Computed values

When the (001) face of Pt4AuSn [No. 11] (13.8 Å thick film) is calculated with r2SCAN+SOC, the work function Φ is 5.08 eV.

We ran r2SCAN meta-GGA on the (11-20) surface of RuCoNi2 [R-3m] (7.6 Å film) (remark: doubtful) and found that its work function Φ is 4.29 eV.